DFT results

Al self-diffusion along the Σ3 (112)[1-10] symmetric tilt grain boundary in fcc Al; PBEsol (remark: the same calculation in r2SCAN missed its lab check); formation energy of the Al vacancy 0.58 eV; formation energy of the Al self-interstitial 0.81 eV